{"compound": "Ag6BaP2", "space_group": "P4/mmm", "system": "v_P^0 defect, 36-atom cell", "method": "r2SCAN meta-GGA", "density of electronic states g(E) within roughly 0.4 eV on either side of the Fermi level [states/eV per atom]": 0.230}